hybrid DFT (HSE06) run on missing O atom with Cl added, near the boundary of amorphous SiO2 on amorphous InGaZnO4 (model 2), z = 0.4 Å into amorphous SiO2, with z = 0 at interface 1 (remark: one site in one model; shallow levels aren't counted; includes a wider rearrangement of the stack) finished: equilibrium charge state over the entire bandgap of amorphous InGaZnO4 = 1 e
hybrid DFT (HSE06) run on near-interface oxygen vacancy in a-HfO2/a-InGaZnO4, distance to interface 1 = 0.0 Å, in a-HfO2, nearest neighbors 2 × Hf, 1 × In, 1 × Zn (remark: one site in one model; shallow levels aren't counted; includes a wider rearrangement of the stack; a lower structure may be missing) finished: equilibrium charge state over the entire bandgap of amorphous InGaZnO4 = 2 e
HISS run on near-interface oxygen vacancy in a-Al2O3/a-InGaZnO4, 4.2 Å deep in the a-Al2O3 layer measured from interface 2, bonded to 3 Al (remark: one site in one model; shallow levels aren't counted; a lower structure may be missing) finished: equilibrium charge state over the entire bandgap of amorphous InGaZnO4 = 2 e